Formula, Symmetry, Case, Theory, ⟨d_NN⟩ [Å], Geometric slab thickness excluding atomic radii [Å], Smallest interatomic separation [Å]
monoclinic NiCoFe(001) surface, "P2/m, #10", 18.4 Å thick layer, PBE, 2.480, 16.33, 2.460